Simulation summary

[vdW-DF] NbRuFeIn (#216): volume = 16.1 Å3/atom
[PBE+U] Li2FeGaF7 (#74): volume = 12.4 Å3/atom